Within HSE06-D3(BJ) on r2SCAN+rVV10 geometries, a bilayer of SnSSe (Se-Sn-S from the bottom) on SnS2 in AbC CaB stacking (sites lettered from the bottom, anions in capitals, strained to a common lattice) (remark: not checked against measurements) is found to have an electrostatic potential jump from the vacuum below to the vacuum above of -341.0 mV.
Within optB86b-vdW, a bilayer of BiTeCl (Te-Bi-Cl from the bottom) on BiTeCl (Cl-Bi-Te from the bottom) in AcB CaB stacking (sites lettered from the bottom, anions in capitals) (remark: not checked against measurements) is found to have an electrostatic potential jump from the vacuum below to the vacuum above of -42.2 mV, an interlayer shear phonon frequency with the layers treated as rigid of 14.4 1/cm, an ω_LBM (rigid layers) of 24.2 1/cm and an average electrostatic potential at the top-layer atoms relative to the bottom-layer atoms of -44.3 mV.
a bilayer of GaSe-type In2SeTe (Se-In-In-Te from the bottom) in AbbA AbbA stacking (sites lettered from the bottom, anions in capitals) was studied in HSE06-D3(BJ) on r2SCAN+rVV10 geometries (remark: not checked against measurements), where its electrostatic potential jump from the vacuum below to the vacuum above equals 574.2 mV.
a bilayer of ZrSSe (S-Zr-Se from the bottom) on ZrSe2 in AbC CaB stacking (sites lettered from the bottom, anions in capitals, strained to a common lattice) was studied in optB86b-vdW (remark: not checked against measurements), where its electrostatic potential jump from the vacuum below to the vacuum above equals -60.2 mV.
a bilayer of GaSe-type GaInS2 (S-In-Ga-S from the bottom) on PtSe2 midway between AbC AbbA and AbC BccB stacking (sites lettered from the bottom, anions in capitals, strained to a common lattice) was studied in HSE06-D3(BJ) on r2SCAN+rVV10 geometries (remark: not checked against measurements), where its electrostatic potential jump from the vacuum below to the vacuum above equals 473.5 mV.
Within HSE06-D3(BJ) on r2SCAN+rVV10 geometries, a ZrSSe (Se-Zr-S from the bottom) on PtSe2 bilayer in AbC AbC stacking (sites lettered from the bottom, anions in capitals, strained to a common lattice) (remark: not checked against measurements) is found to have an electrostatic potential jump from the vacuum below to the vacuum above of 62.8 mV.
a bilayer of ZrSSe (S-Zr-Se from the bottom) on GaSe midway between AbbA BaC and AbbA CbA stacking (sites lettered from the bottom, anions in capitals, strained to a common lattice) was studied in rev-vdW-DF2 (remark: not checked against measurements), where its electrostatic potential jump from the vacuum below to the vacuum above equals -124.9 mV.
Within HSE06-D3(BJ) on r2SCAN+rVV10 geometries, a parallel bilayer of CdI2-type ZnBr2 on GaSe in AbbA AbC stacking (sites lettered from the bottom, anions in capitals, strained to a common lattice) (remark: not checked against measurements) is found to have an electrostatic potential jump from the vacuum below to the vacuum above of 27.1 mV.
Within HSE06-D3(BJ) on r2SCAN+rVV10 geometries, 6-layer WS2 stacked AbA BcB AbA CaC AbA BcB from bottom to top (sites lettered from the bottom, anions in capitals) (remark: not checked against measurements) is found to have an electrostatic potential jump from the vacuum below to the vacuum above of -46.8 mV and a 2D electric polarization along the upward surface normal of -0.414 pC/m.
the AbC BcA-stacked SnSSe/HfSe2 heterobilayer with SnSSe on top, ordered S-Sn-Se from the bottom (sites lettered from the bottom, anions in capitals, strained to a common lattice) was studied in optB86b-vdW (remark: not checked against measurements), where its electrostatic potential jump from the vacuum below to the vacuum above equals 193.6 mV, its interlayer shear phonon frequency with the layers treated as rigid equals 12.2 1/cm and its ω_LBM (rigid layers) equals 28.3 1/cm.
a parallel bilayer of CdI2-type ZnBr2 on HfSe2 in AbC BcA stacking (sites lettered from the bottom, anions in capitals, strained to a common lattice) was studied in HSE06-D3(BJ) on r2SCAN+rVV10 geometries (remark: not checked against measurements), where its electrostatic potential jump from the vacuum below to the vacuum above equals 38.2 mV.
Within optB86b-vdW, an antiparallel MgBr2/SnSe2 heterobilayer with AbC BaC stacking (MgBr2 on top) (sites lettered from the bottom, anions in capitals, strained to a common lattice) (remark: not checked against measurements) is found to have an electrostatic potential jump from the vacuum below to the vacuum above of 135.2 mV, an interlayer shear phonon frequency with the layers treated as rigid of 14.2 1/cm and an ω_LBM (rigid layers) of 28.6 1/cm.
5L MoSe2 (AbA/CaC/AbA/BcB/CaC) (sites lettered from the bottom, anions in capitals) was studied in HSE06-D3(BJ) on r2SCAN+rVV10 geometries (remark: not checked against measurements), where its electrostatic potential jump from the vacuum below to the vacuum above equals -96.4 mV and its 2D electric polarization along the upward surface normal equals -0.854 pC/m.